Compound  Case  Theory  Remark  Result
amorphous gallium-zinc oxide (5:1 Ga:Zn)  Zn atom (bonded to 4 O at 1.97 to 2.07 Å), melt-quench model no. 4, without defects  HSE06 on r2SCAN geometries  such values missed their lab check; a learned potential made the glass  ⁶⁷Zn NQCC (C_Q) -11.7 MHz
amorphous In-Ga-Zn-O (In:Ga:Zn = 3:1:1)  Zn atom (bonded to 4 O; 3.27 Å from the defect) at interstitial H (charge -1; as a hydroxyl; nearest metals Ga at 2.4 Å, Ga at 2.4 Å, In at 3.0 Å, In at 3.0 Å and Zn at 3.3 Å)  LAK on r2SCAN geometries  such values missed their lab check; a learned potential made the glass; metals trap two of the electrons, and in HSE06 such forms are almost never as stable as charge +1; includes a lasting rearrangement of the glass  ⁶⁷Zn NQCC (C_Q) -8.1 MHz
amorphous indium-zinc oxide (1:3 In:Zn)  Zn atom (bonded to 4 O; 3.47 Å from the defect) at an O vacancy (charge 0; the missing O was bonded to 2 In and 1 Zn; nearest metals Zn at 1.2 Å, In at 1.9 Å, In at 2.1 Å, Zn at 3.2 Å and Zn at 3.4 Å)  DFT-r2SCAN  such values missed their lab check; a learned potential made the glass  ⁶⁷Zn NQCC (C_Q) 15.6 MHz; η$_{Q}$ 0.53
amorphous gallium-zinc oxide (2:1 Ga:Zn)  Zn atom (bonded to 4 O at 1.85 to 2.09 Å), melt-quench model no. 8, without defects  DFT-r2SCAN  such values missed their lab check; a learned potential made the glass  ⁶⁷Zn NQCC (C_Q) -26.7 MHz; η$_{Q}$ 0.42
amorphous indium-zinc oxide (2:1 In:Zn)  Zn atom (bonded to 4 O; 2.25 Å from the defect) at an O vacancy (charge +2; the missing O was bonded to 2 In and 2 Zn; nearest metals Zn at 2.0 Å, In at 2.2 Å, Zn at 2.3 Å, In at 2.4 Å and In at 3.6 Å)  HSE06 on r2SCAN geometries  such values missed their lab check; a learned potential made the glass; includes a lasting rearrangement of the glass  ⁶⁷Zn NQCC (C_Q) -20.3 MHz
amorphous Ga-Zn oxide (Ga:Zn = 1:5)  Zn atom (bonded to 4 O; 3.75 Å from the defect) at an O vacancy (charge 0; the missing O was bonded to 2 Ga and 1 Zn; nearest metals Ga at 1.3 Å, Ga at 1.5 Å, Zn at 2.6 Å, Zn at 3.1 Å and Zn at 3.1 Å)  HSE06 on r2SCAN geometries  such values missed their lab check; a learned potential made the glass  ⁶⁷Zn NQCC (C_Q) -36.1 MHz
amorphous gallium-zinc oxide (1:2 Ga:Zn)  Zn atom (bonded to 4 O; 2.74 Å from the defect) at interstitial H (charge -1; as H on metal; nearest metals Zn at 1.7 Å, Zn at 1.7 Å, Zn at 2.6 Å, Ga at 2.7 Å and Zn at 2.7 Å)  HSE06 on r2SCAN geometries  such values missed their lab check; a learned potential made the glass; usually not the lowest form at this charge  ⁶⁷Zn NQCC (C_Q) 19.4 MHz
a-InGaZnO$_{4}$ model prepared by cooling at 3 K/ps  Zn atom (bonded to 5 O; 3.99 Å from the defect) at an O vacancy (charge +2; the missing O was bonded to 2 Ga and 2 Zn; nearest metals Ga at 2.1 Å, Zn at 2.2 Å, Zn at 2.3 Å, Ga at 2.4 Å and In at 3.4 Å)  HSE06 on r2SCAN geometries  such values missed their lab check; a learned potential made the glass  ⁶⁷Zn NQCC (C_Q) -22.6 MHz